| compound | symmetry | functional | remark | energy of mixing from InAlS3 and InAlTe3 in the C2/m structure [meV/atom] |
|---|---|---|---|---|
| monoclinic In$_{2}$Al$_{2}$Te$_{3}$S$_{3}$ | Cm | r2SCAN+D3(BJ) | doubtful: the cell and its end members may not have kept one structure | 37.52 |